Crystal & Symmetry & Case & Method & Remark & Result \\
\hline
Hf2TiSnS8 & Cm & sheet, 2 layers & DFT-r2SCAN & doubtful & valence band maximum below the vacuum level 6.67 eV \\
zincblende silicon carbide & - & neutral interstitial Li atom (Li$_{\mathrm{i}}$), 32-atom host supercell, Si-rich regime & r2SCAN+D3(BJ) & doubtful: it includes the strain energy of another functional's geometry & formation energy E$_f$ 2.38 eV \\
Bi1 Sb1 Te3 & R3m, No. 160 & two-dimensional crystal, 3 layers thick & LDA+SOC & - & WF 5.03 eV \\
ordered Ge$_{0.25}$Sn$_{0.125}$Si$_{0.625}$ & R3m, No. 160 & - & DFT-PBEsol & - & enthalpy of formation 0.08 eV per atom \\
S1 Se1 Ti1 & P3m1, No. 156 & two-dimensional crystal, 3 layers thick & PBE+D3(BJ) & - & electronic density of states near the Fermi level (within about 0.2 eV) 0.240 states/eV per atom \\
B20 NiSi & P213 & neutral N interstitial, 32-atom cell, Ni-rich & PET-OMat-S (machine-learned potential) & - & formation energy E$_f$ 1.20 eV \\
3R-copper aluminum oxide & - & - & DFT-HSE06 & - & calculated band gap E$_g$ 3.52 eV \\
Co1 Mn2 Ni1 & P4/mmm, No. 123 & - & DFT-PBE & - & net magnetization 2.19 μB/atom \\